Formula; System; Functional; Remark; Zr 3d5/2 chemical shift referenced to the substrate's own Zr 3d5/2 line [eV]; Initial-state component of the Zr 3d5/2 binding energy shift with respect to the substrate line [eV]; Zr 3d5/2 core-level shift from the substrate line (final-state part only) [eV]
clean m-ZrO2(-111); "surface Zr atom (bonded to H and 6 O; 0.9 Å below the adsorbate-free surface's top heavy atom; one of 2 alike) beside intact adsorbed SiH4, 0.75 nm⁻² coverage"; r2SCAN ΔSCF on r2SCAN+rVV10 geometries; "its lab check passed, but had no case like this; at best metastable, as a reacted form is lower; less sure for a transition metal in a compound"; -0.15; -0.15; 0.00